DFT results

HSE12s gives a (100)-oriented surface of tetragonal V2In (space group I4/mmm) (6.3 Å thick film) a near-Fermi-level density of states (DOS, window half-width ≈ 0.2 eV) of 0.630 states/eV per atom. GGA-PBEsol gives orthorhombic Co2PtNi3 (space group Amm2) a near-Fermi-level density of states (DOS, window half-width ≈ 0.2 eV) of 1.170 states/eV per atom, a spin polarization ratio near the Fermi energy of -72.29 % and a largest atomic spin magnetic moment of 1.838 μ_B.